Simulation summary

Task: estimate the PBEsol result for hexagonal yttrium copper telluride (Y2Cu2Te) in #187.
Answer: volume 22 Å³/atom

Task: estimate the PBEsol result for RbBrI6 in R-3m.
Answer: mean electron mass 0.22 m_e

Q: What does HSE06 give for trigonal magnesium beryllium cadmium telluride (Mg2BeCd3Te6) in #156 (biaxial ε_∥ = -1.5%, (0001) plane)?
A: The strain normal to the (0001) plane is 1.093 %.

Task: estimate the LDA result for tetragonal Mn-Ru-Al compound MnRu5Al4 in #123.
Answer: calculated band gap 0.0 eV

Q: What does PET-OMAD-S+D3(BJ) (machine-learned potential) give for triclinic C6Al2Cl10N2S4 in #2 (under 2 GPa pressure)?
A: The lowest optical phonon at the zone centre (negative if imaginary) is 35.12 cm⁻¹.

Task: estimate the r2SCAN+D3(BJ) result for C5H5Cl3Hf in P21/m (at 1.5 GPa).
Answer: mean electron mass 1.74 m_e

Q: What does MACE-MPA-0 (machine-learned potential) give for tetragonal calcium silver germanide (CaAg6Ge2) in #123?
A: The volume is 20 Å³/atom.

Q: What does LDA give for alpha-SrSiO3 in #15 (uniaxial [010] strain of +2.4%, laterally clamped)?
A: The calculated band gap is 4.5 eV.

Task: estimate the SevenNet-0 (machine-learned potential) result for MgZnSiAl2 in I4mm.
Answer: volume 18 Å³/atom

Q: What does PET-OMat-S (machine-learned potential) give for tetragonal lead mercury sulfide (PbHg4S5) in #139?
A: The elastic constant C44 is 21.55 GPa, the Poisson's ratio (Hill average) is 0.337, the longitudinal speed of sound in a polycrystal is 3.210 km/s, the transverse speed of sound in a polycrystal is 1.592 km/s and the elastic Debye temperature is 187.5 K.

Task: estimate the rev-vdW-DF2 result for trigonal indium gallium selenide (In5Ga3Se8) in #156 (-1% [11-20] uniaxial strain).
Answer: volume 28 Å³/atom

Q: What does r2SCAN give for tetragonal scandium titanium niobium germanide (Sc2TiNbGe2) in #115 (biaxial ε_∥ = -3%, (001) plane)?
A: The lattice constant a is 3.795 Å, the lattice constant c is 7.486 Å, the density is 5.790 g/cm³, the mean distance to the nearest neighbour is 2.730 Å, the shortest distance from Sc to its first shell of neighbours is 2.758 Å and the longest distance from Sc to its first shell of neighbours is 2.876 Å.